When Li2AlF5 (P4/mmm, no. 123) is calculated with DFT-LDA (remark: without LO-TO splitting), the ω_max(Γ) is 884 cm^-1.
We ran PET-OMat-S (machine-learned potential) on CaLaTeSe (R3m, no. 160) and found that its E_f is -1.77 eV/atom.